Crystal & Case & Theory & Remark & Result \\
\hline
decomposition of surface-bound CF$_{3}$C(O)O to surface-bound CF$_{3}$CO and oxygen adatom on Ir(100) & - & rev-vdW-DF2 & this method missed its lab check & activation energy from the adsorbed reactant 0.53 eV \\
elementary step AlH(CH$_{3}$)$_{2}$* ⟶ AlH(CH$_{3}$)* + CH$_{3}$* on RuAl(100) (Al termination) precovered with 6.5 CH$_{3}$/nm² & surface cell area 1.07 nm² & r2SCAN+rVV10//rev-vdW-DF2 & the same calculation in rev-vdW-DF2 missed its lab check on clean surfaces' barriers; the layer rearranges into a higher form than its reference, and a lower one may exist & activation energy from the adsorbed reactant 1.19 eV; E$_{TS}$ − E(separately adsorbed products) 0.42 eV; transition-state energy referenced to the vapor-phase reactant -0.40 eV; difference in gas-referenced transition-state energy between the covered and clean surfaces (covered − clean) 1.03 eV \\